Computed values

single interstitial Cd atom in a-Al2O3, charge +2, Fermi level at mid-gap, mean over cells' lowest sites
functional: r2SCAN+rVV10 on r2SCAN geometries
remark: not checked against measurements; a learned potential made the glass
E_sol vs. bulk Cd: 1.05 eV
solution energy relative to a free cadmium atom: -0.28 eV

Si32C16O48H32 model of organosilicate glass (SiCOH) in which one bridge in four is CH2, one Cl2 molecule, at one cell's lowest site, centred 3.25 Å from the nearest atom of the undisturbed glass, closest contact Cl to O 2.90 Å
functional: PBE0-D3(BJ) on r2SCAN+rVV10 geometries
remark: not checked against measurements; the glass is a bond-switching model; for the intact gas, which may also react with the glass
E(host + dissolved gas) − E(host) − E(free gas): -0.60 eV

amorphous SiOₓ with x = 1.5 (modelled as Si44O66), one H2 molecule, at one cell's lowest site, centred 3.05 Å from the nearest atom of the undisturbed glass, closest contact H to O 2.89 Å
functional: r2SCAN on r2SCAN+rVV10 geometries
remark: not checked against measurements; the glass is a bond-switching model
E(host + dissolved gas) − E(host) − E(free gas): -0.05 eV

amorphous Si4O5N2 network, one Ar atom, at one cell's lowest site, centred 3.15 Å from the nearest atom of the undisturbed glass, closest contact Ar to O 3.17 Å
functional: r2SCAN+rVV10
remark: not checked against measurements; a learned potential made the glass
E(host + dissolved gas) − E(host) − E(free gas): -0.27 eV
zero-point energy correction to the solution energy: 0.01 eV

single interstitial Mn atom in a-SiO2, charge +3, Fermi level at mid-gap, mean over cells' lowest sites
functional: r2SCAN+rVV10 on r2SCAN geometries
remark: not checked against measurements; a learned potential made the glass
E_sol vs. bulk Mn: 6.38 eV
solution energy relative to a free manganese atom: 2.92 eV

extra magnesium atom in a low-density model of amorphous SiO2, charge 0, mean over cells' lowest sites
functional: DD-PBE0 on r2SCAN geometries
remark: not checked against measurements; the glass is a bond-switching model
solution energy relative to a free magnesium atom: -0.81 eV

Nb4N3 in I4/mmm, Ru on Nb's site, the lowest of the inequivalent sites, rich limits set by the pure elements or spontaneous vacancies, ignoring other compounds
functional: DFT-r2SCAN
remark: not checked against measurements
solution energy of Ru under Nb-rich conditions, relative to bulk Ru: 2.26 eV
solution energy of Ru under N-rich conditions, relative to bulk Ru: 0.63 eV

amorphous sp²-bonded BN, one Kr atom, at one cell's lowest site, centred 3.13 Å from the nearest atom of the undisturbed glass, closest contact Kr to B 3.16 Å
functional: r2SCAN+rVV10
remark: not checked against measurements; the glass is a bond-switching model
E(host + dissolved gas) − E(host) − E(free gas): -0.27 eV
zero-point energy correction to the solution energy: 0.01 eV

single interstitial Na atom in a-Si4O5N2, charge 0, mean over cells' lowest sites
functional: r2SCAN+rVV10 on r2SCAN geometries
remark: not checked against measurements; a learned potential made the glass; charge or spin leaves the guest in some cells
E_sol vs. bulk Na: -1.18 eV
solution energy relative to a free sodium atom: -2.31 eV

Cu in Fm-3m, one sulfur atom captured by a single vacancy, S next to 12 Cu, including the vacancy's formation, S taken from S2 gas
functional: RPBE on rescaled r2SCAN geometries
remark: not checked against measurements
solution energy without ZPE correction: 0.36 eV
E_sol incl. r2SCAN ZPE: 0.36 eV

TiAlN2 in I4_1/amd, Au-on-Al substitution, an ordered alloy
functional: optB86b-vdW on r2SCAN geometries
remark: not checked against measurements
solution energy of Au relative to bulk Au and bulk Al: 6.96 eV

MoSi2 in I4/mmm, Al-on-Mo substitution
functional: RPBE on r2SCAN geometries
remark: not checked against measurements; may not be converged with the cell's size
solution energy of Al relative to bulk Al and bulk Mo: 3.44 eV

single interstitial Ga atom in a-In2O3, charge +3, Fermi level at mid-gap, mean over cells' lowest sites
functional: DFT-r2SCAN
remark: not checked against measurements; a learned potential made the glass
E_sol vs. bulk Ga: -4.49 eV
solution energy relative to a free gallium atom: -7.33 eV

amorphous SiOCN with 11% H (modelled as Si40O40N18C10H14), one CH4 molecule, at one cell's lowest site, centred 2.76 Å from the nearest atom of the undisturbed glass, closest contact H to H 2.24 Å
functional: PBE0-D3(BJ) on r2SCAN+rVV10 geometries
remark: not checked against measurements; the glass is a bond-switching model
E(host + dissolved gas) − E(host) − E(free gas): -0.41 eV

an extra Al atom in phosphosilicate glass with one P to eight Si, charge +2, Fermi level at mid-gap, mean over cells' lowest sites
functional: DFT-r2SCAN
remark: not checked against measurements; the glass is a bond-switching model; charge or spin leaves the guest in some cells
E_sol vs. bulk Al: 0.92 eV
solution energy relative to a free aluminum atom: -2.66 eV

Ta4N5 in I4/m, Al-on-Ta substitution
functional: PBEsol on r2SCAN geometries
remark: not checked against measurements
solution energy of Al relative to bulk Al and bulk Ta: 0.74 eV